DFT results

tetragonal BaZnGa2Al in I-4m2, neutral Al self-interstitial, supercell of 25 atoms by r²SCAN → largest shift of a host atom 2.674 Å
monoclinic Mo3ReS5Se3 in Cm, neutral S vacancy (site 1 of 5), supercell of 24 atoms by r2SCAN+rVV10 (remark: doubtful: the cells may differ in a second way, such as a distortion that only some of them made, so their differences needn't come from the stated change) → largest shift of a host atom 0.114 Å
tetragonal Cs2PtH4 in P4_2/mnm, neutral Pt self-interstitial, supercell of 28 atoms by r²SCAN → largest shift of a host atom 0.576 Å
orthorhombic Ti2NbAl9 in Immm, neutral N interstitial, supercell of 36 atoms by r²SCAN → largest shift of a host atom 0.089 Å
tetragonal BaAuZn2Ga in I4mm, neutral Ga self-interstitial, supercell of 25 atoms by r²SCAN → largest shift of a host atom 2.525 Å
monoclinic HgZn4STe4 in Cm, neutral Zn vacancy (next to 1 S), supercell of 30 atoms by r²SCAN → largest shift of a host atom 0.220 Å
trigonal Hf6MnAs2 in P31m, neutral Hf vacancy (14-fold site), supercell of 27 atoms by PBEsol → largest shift of a host atom 0.327 Å
triclinic In5AlP3As3 in P1, neutral P self-interstitial, supercell of 24 atoms by r²SCAN → largest shift of a host atom 1.492 Å
monoclinic HfTi4MoN6 in C2/m, neutral O interstitial, supercell of 36 atoms by r²SCAN → largest shift of a host atom 0.445 Å
monoclinic Zr2Ta2MoC5 in C2/m, neutral C self-interstitial, supercell of 30 atoms by r²SCAN → largest shift of a host atom 0.421 Å
monoclinic KLuW2O8 (potassium lutetium tungstate) in C2/c, neutral O vacancy (site 3 of 4), supercell of 48 atoms by r²SCAN → largest shift of a host atom 0.449 Å
Si15C in Cmm2, neutral C interstitial, 32-atom cell by r²SCAN → largest shift of a host atom 0.676 Å
rhombohedral PbB2ZrO6 in R-3, neutral B self-interstitial, supercell of 30 atoms by HSE06 → largest shift of a host atom 1.703 Å
Mn4GeS8 in R-3m, neutral N interstitial, 26-atom cell by r²SCAN → largest shift of a host atom 2.149 Å
Cu2RhSe4 in P2/m, neutral N interstitial, 28-atom cell by r²SCAN → largest shift of a host atom 0.963 Å
Sr3HfV2O9 in P-3m1, neutral H interstitial, 30-atom cell by r²SCAN → largest shift of a host atom 0.204 Å
Mg2BrI3 in Pm, neutral O interstitial, 24-atom cell by r2SCAN+D3(BJ) → largest shift of a host atom 0.583 Å
monoclinic PdAgF4 in P2_1/c, neutral Pd self-interstitial, supercell of 24 atoms by r²SCAN → largest shift of a host atom 1.506 Å
trigonal Na3Ba3SbBi2 in P31m, neutral O interstitial, supercell of 27 atoms by r²SCAN → largest shift of a host atom 0.254 Å
orthorhombic CrAl in Imma, neutral antisite Al on the Cr sublattice, supercell of 36 atoms by r²SCAN (remark: doubtful) → largest shift of a host atom 0.149 Å
hexagonal YAlCO in P6_3mc, neutral O vacancy, supercell of 32 atoms by r²SCAN → largest shift of a host atom 0.132 Å
rhombohedral HgZn2S2Se in R3m, neutral S self-interstitial, supercell of 24 atoms by r²SCAN → largest shift of a host atom 0.346 Å
hexagonal CaPt3Al2 in P6/mmm, neutral Ca self-interstitial, supercell of 36 atoms by r²SCAN → largest shift of a host atom 1.137 Å
Ca2PdCu4Ge3 in P-4m2, neutral Ge interstitial, 30-atom cell by r²SCAN → largest shift of a host atom 1.494 Å